Computed values

compound  space group  functional  volume [Å³ per atom]
Pb2SnNbO6  P4/mmm  GGA-PBE  14.4